{"compound": "amorphous WO3 with 4.1 OH per nm² (a model of tungsten's native oxide)", "system": "dichlorobis(cyclopentadienyl)hafnium adsorbed, 1.46 nm² cell", "method": "HSE06-D3(BJ)//r2SCAN+rVV10", "remark": "not checked against measurements; one patch of a glass that a learned potential made", "energy change on adsorption of the intact molecule (negative if bound) [eV]": -1.24}
{"compound": "CoSi₂ (cobalt silicide)", "space_group": "Fm-3m", "system": "Si-site W, rich conditions defined by equilibrium with the elemental solids or by vacancy formation energies falling to zero, other intermetallic or compound phases disregarded", "method": "RPBE on r2SCAN geometries", "remark": "not checked against measurements", "dissolution energy of W from bulk W (Co-rich) [eV]": 0.25, "dissolution energy of W from bulk W (Si-rich) [eV]": 0.87}
{"compound": "SiMe3(NEt2) adsorbed on bare W(110)", "system": "molecularly adsorbed at 0.88 per nm²", "method": "r2SCAN+rVV10", "remark": "this method missed its lab check", "E_ads (negative for stable adsorption) [eV]": -1.18}
{"compound": "Al3Nb", "space_group": "I4/mmm", "system": "Nb vacancy, D022 structure", "method": "GGA-PBEsol", "remark": "the same calculation in r2SCAN missed its lab check on diffusion in compounds; a lower path may exist", "migration barrier in the basal plane [eV]": 4.36, "basal-plane diffusion activation energy Q, E_f + E_m, stoichiometric composition at 300 °C [eV]": 6.10}